Calculated properties

Zr$_{2}$TaC$_{3}$ [I4/mmm, #139], nitrogen dissolved at low concentration | DFT-r2SCAN | heat of solution of N on C's site: -2.92 eV | heat of solution of N on C's site at saturation: 0.19 eV | change of volume by one atom of N on C's site: -1.6 Å³
TaV2C [Cmcm], dilute N solute | DFT-r2SCAN | heat of solution of N on C's site: -2.15 eV | heat of solution of N on C's site at saturation: 1.03 eV | change of volume by one atom of N on C's site: -1.1 Å³
Nb$_{5}$C$_{2}$ [C2/c, #15], nitrogen dissolved at low concentration | DFT-r2SCAN | heat of solution of N on C's site: -3.50 eV | heat of solution of N on C's site at saturation: -0.34 eV | change of volume by one atom of N on C's site: -1.7 Å³